The (101) surface of Zr2Ir [I4/mcm] (10.6 Å film) was studied in r2SCAN (remark: doubtful: it includes the strain energy of another functional's geometry), where its surface energy equals 1.9 J/m².
A (110) slab of Mo6C5 [C2/m, monoclinic] (13.2 Å thin film) was studied in PBEsol, where its surface energy equals 2.1 J/m².
A (11-20) slab of Bi4Te2Se [R-3m, rhombohedral] (11.0 Å thin film) was studied in PBEsol, where its surface energy equals 0.5 J/m².
A (0001) slab of InGaO3 [R-3, rhombohedral] (4.8 Å thin film) was studied in PBE, where its surface energy equals 1.1 J/m².
A (110) slab of chalcopyrite CuGaS2 (3.8 Å thin film) was studied in PBE, where its surface energy equals 0.3 J/m².
Within LDA, a (010) slab of In2GaN2As [Imm2, orthorhombic] (7.5 Å thin film) (remark: doubtful: it includes the strain energy of another functional's geometry) is found to have a surface energy of 1.0 J/m².
A (010) slab of CuIn2 [C2/m, monoclinic] (5.3 Å thin film) was studied in LDA (remark: doubtful: it includes the strain energy of another functional's geometry), where its surface energy equals 0.7 J/m².
The (010) surface of InGaAlP3 [Cm] (7.9 Å film) was studied in r2SCAN+D3(BJ) (remark: doubtful: it includes the strain energy of another functional's geometry), where its surface energy equals 1.0 J/m².
A (11-20) slab of GaInAsSb [R3m, rhombohedral] (8.8 Å thin film) was studied in PET-OMat-S (machine-learned potential), where its surface energy equals 0.3 J/m².
Within PET-MAD-S 1.6 (machine-learned potential), a (10-10) slab of La2Sn [P6_3/mmc, hexagonal] (19.7 Å thin film) is found to have a surface energy of 1.0 J/m².
A (100) slab of Hg2MgS2Se [I-4m2, tetragonal] (4.2 Å thin film) was studied in PW91 (remark: doubtful: it includes the strain energy of another functional's geometry), where its surface energy equals 0.2 J/m².
Within SevenNet-l3i5 (machine-learned potential), a (100) slab of MnVO4 [Cmmm, orthorhombic] (12.7 Å thin film) is found to have a surface energy of 0.9 J/m².
A (101) slab of Na4SSe [P4/mmm, tetragonal] (3.8 Å thin film) was studied in LAK (remark: doubtful: it includes the strain energy of another functional's geometry), where its surface energy equals 0.3 J/m².
Within PBE, the (001) surface of LiAlO2 [P41212] (4.7 Å film) (remark: doubtful: it includes the strain energy of another functional's geometry) is found to have a surface energy of 1.6 J/m².
Within PBEsol, the (010) surface of TiNbGe2 [Cmmm] (4.7 Å film) is found to have a surface energy of 1.1 J/m².
The (100) surface of HfZrN [Pmn21] (8.1 Å film) was studied in PBEsol, where its surface energy equals 2.5 J/m².
A (110) slab of AlSb (8.8 Å thin film) was studied in r2SCAN+D3(BJ), where its surface energy equals 0.8 J/m².
Within vdW-DF2, a (10-11) slab of ilmenite LiNbO3 (13.0 Å thin film) (remark: doubtful: it includes the strain energy of another functional's geometry) is found to have a surface energy of 0.9 J/m².
A (10-10) slab of NiAs-type NiBi (3.6 Å thin film) was studied in PBEsol, where its surface energy equals 0.8 J/m².
The (010) surface of SiC [Cm] (4.3 Å film) was studied in PBEsol, where its surface energy equals 1.1 J/m². Experiment gives SiC (phase not stated) a mean surface energy of 2.8 J/m² (ceramic).
A (110) slab of AgSe [F-43m, cubic] (12.4 Å thin film) was studied in PET-MAD-S 1.6 (machine-learned potential), where its surface energy equals 0.3 J/m².
A (101) slab of CuO [P4_2/mmc, tetragonal] (5.1 Å thin film) was studied in r2SCAN (remark: doubtful: it includes the strain energy of another functional's geometry), where its surface energy equals 0.7 J/m².
Within PET-OMAD-S (machine-learned potential), the (11-20) surface of ZnGeN2 [R3m] (6.4 Å film) is found to have a surface energy of 1.3 J/m².
A (100) slab of Hg5Se4Te [I-4m2, tetragonal] (8.8 Å thin film) was studied in PBEsol+D3, where its surface energy equals 0.4 J/m².
A (110) slab of zinc-blende BSb (5.5 Å thin film) was studied in PET-OMAD-S (machine-learned potential), where its surface energy equals 1.3 J/m².
The (100) surface of W3Ge2Si4 [Fmm2] (9.2 Å film) was studied in optB86b-vdW (remark: doubtful: it includes the strain energy of another functional's geometry), where its surface energy equals 2.4 J/m².
Within LDA, the (010) surface of Be3ZnSTeSe2 [Cm] (11.4 Å film) (remark: doubtful: it includes the strain energy of another functional's geometry) is found to have a surface energy of 1.1 J/m².
The (110) surface of WMo2 [I4/mmm] (4.4 Å film) was studied in EAM (force field), where its surface energy equals 2.3 J/m².
Within AM05, a (010) slab of Si3CSn2 [Imm2, orthorhombic] (11.8 Å thin film) is found to have a surface energy of 1.1 J/m².
The (110) surface of Na3Cl2Br [I4/mmm] (11.4 Å film) was studied in WC (remark: doubtful: it includes the strain energy of another functional's geometry), where its surface energy equals 0.1 J/m².
Within PBE, a (010) slab of BiSb3SeTe5 [Cm, monoclinic] (8.5 Å thin film) is found to have a surface energy of 0.2 J/m².
The (110) surface of FePtNi2 [Pmmm] (4.2 Å film) was studied in PET-OMat-S (machine-learned potential), where its surface energy equals 1.8 J/m².